First-principles data

Within HSE06, a (0 1 0) slab of Pt₃Cu₇ [C2/m, no. 12] (5.6 Å film) is found to have a density of states within about 0.2 eV of the Fermi energy of 0.252 states/eV per atom.

Au substituting for Rh in BaRh3B2 [P6/mmm] (1 in 18) was studied in HISS, where its density of states within about 0.4 eV of the Fermi energy equals 0.210 states/eV per atom.

A neutral americium vacancy (V_Am) in fluorite AmO₂ (24-atom cell) was studied in HSE12s, where its total spin magnetic moment of the cell equals 31 μ_B and its largest local magnetic moment (spin contribution) equals 4.625 μ_B.

A neutral palladium vacancy (V_Pd) in LaPdAgSn₂ [P4/nmm, no. 129] (30-atom cell, from the pure elements) was studied in r2SCAN+SOC (remark: doubtful: it includes the strain energy of another functional's geometry), where its energy of formation equals 1.51 eV.

Within r2SCAN+rVV10, N substituting for S (next to 1 Ga and 3 Rh) in Rh5GaS8 [F222] (1 in 16) is found to have a density of states within about 0.4 eV of the Fermi energy of 0.378 states/eV per atom.

Pt3Cu4 [R3m] was studied in MEAM (force field), where its bulk elastic modulus equals 192 GPa.

Within PBEsol, lead at the tin position (Pb_Sn) (site 3 of 8) in Sn₈Ge₇Si [P1, no. 1] (1 in 16) is found to have a substitution energy E_sub of 0.56 eV.

Within PBEsol, Sn3As2S6 [P-3] is found to have a volume per atom of 24.6 Å³/atom.

A (0 1 0) slab of CrPd₂Au₆ [C2/m, no. 12] (4.0 Å film) was studied in PBEsol (remark: not the ground state), where its net magnetization equals 0.47 μB/atom.

A neutral boron interstitial defect (Bᵢ) in Ca₄Cu [P1̄, no. 2] (30-atom cell) was studied in LDA, where its density of states within about 0.4 eV of the Fermi energy equals 1.028 states/eV per atom.

A nanosheet of Ca₃Cu₂O₄Br₂ [I4/mmm, no. 139] (2 layers) was studied in r2SCAN+D3(BJ), where its cleaving energy equals 0.35 J/m^2.

Within HSE06, a (112̄0) slab of Sc₃GeS₂ [P3̄m1, no. 164] (7.4 Å film) is found to have an E_vac − EF of 3.62 eV.

In3GaNAs3 [P1] was studied in r2SCAN, where its lattice parameter a equals 4.048 Å, its b lattice parameter equals 7.000 Å, its c equals 7.016 Å, its density ρ equals 5.782 g/cm^3, its average nearest-neighbour interatomic distance equals 2.328 Å and its average nearest-neighbor distance around N (CN = 4) equals 2.219 Å.

SrNiAl₂ [R3m, no. 160] was studied in PBEsol, where its density of states within about 0.2 eV of the Fermi energy equals 0.642 states/eV per atom, its average Fermi velocity equals 4.169 10⁵ m/s, its G_VRH equals 34.26 GPa, its modulus of elasticity (Hill average) equals 86.10 GPa, its elastic modulus C11 equals 139.0 GPa and its elastic modulus C12 equals 42.31 GPa.

Within HSE06, a (1 1 0) slab of BaCuAs [I4₁md, no. 109] (7.8 Å film) is found to have an ionization energy of 3.71 eV.

Within HSE06+D3(BJ), Ba2BiSb3O8 [Cm] is found to have a calculated electronic band gap of 3.98 eV.

Within HSE06, the (100) surface of BeCd3Te4 [I-42m] (6.3 Å film) is found to have a calculated electronic band gap of 1.19 eV.

Within r2SCAN, the (111) surface of Ti2Co6B [Fm-3m] (8.4 Å film) (remark: doubtful) is found to have an average nearest-neighbour interatomic distance of 2.057 Å, a separation of the film's two opposite outermost atomic planes of 6.488 Å and a shortest nearest-neighbor distance of 1.915 Å.

Within PET-OMat-S (machine-learned potential), the (110) surface of Mn2Ag2AsS6 [C2/m] (10.1 Å film) (remark: not the ground state) is found to have a surface formation energy of 0.41 J/m^2.

Within HSE12s, a (0 0 1) slab of CuTa₂O₆ [P1̄, no. 2] (5.9 Å film) (remark: not the ground state) is found to have a CBM depth below vacuum of 1.73 eV.

Within MS-PBEl, a (1 0 0) slab of SiGe [C2, no. 5] (7.9 Å film, hydrogen-capped) is found to have an ionization energy of 5.14 eV.

A neutral selenium vacancy (V_Se) (next to 1 Cd and 3 Zn) in Cd₃Zn₄Se₇ [R3, no. 146] (28-atom cell, from the pure elements) was studied in HSE06, where its energy of formation equals 3.42 eV.

C11b Cr2Al [I4/mmm] was studied in MS1, where its density of states within about 0.4 eV of the Fermi energy equals 0.657 states/eV per atom.

Within HSE06, a (112̄0) slab of Pt₂CuIn₄ [R3̄m, no. 166] (4.3 Å film) (remark: doubtful: it includes the strain energy of another functional's geometry) is found to have a surface formation energy of 0.89 J/m^2.

Within HSE06, Si₄Ge₃Sn [C2, no. 5] is found to have a calculated largest energy gap near the Fermi level of 0.443 eV and a calculated energy gap between occupied and unoccupied states of 0.443 eV.

Within r2SCAN, N substituting for O (site 1 of 2) in CaNi4O8 [R-3m] (1 in 16) is found to have a total spin magnetic moment of the cell of 3 μ_B and a largest local magnetic moment (spin contribution) of 1.633 μ_B.

Zr₃C₂ [Immm, no. 71] was studied in PBEsol, where its bulk elastic modulus equals 169 GPa.

Within HSE06, a (112̄0) slab of YScSe₂ [R3m, no. 160] (9.6 Å film) is found to have a calculated electronic band gap of 0.00 eV.

A (1 0 0) slab of YIrZn [Cmcm, no. 63] (8.3 Å film) was studied in r2SCAN, where its calculated electronic band gap equals 0.00 eV.

Within MS-B86bl, a (1 1 0) slab of V₃Cr₅ [P4/mmm, no. 123] (10.1 Å film) (remark: doubtful: it includes the strain energy of another functional's geometry) is found to have a surface formation energy of 3.25 J/m^2.

Within MACE-MPA-0 (machine-learned potential), Co₃Ni₂ [R3̄m, no. 166] is found to have a volume per atom of 10.9 Å³/atom.

Within r2SCAN+rVV10, LaCrF₆ [Fm3̄m, no. 225] (remark: doubtful) is found to have a reciprocal of the direction-averaged inverse hole effective mass of 8.467 m_e.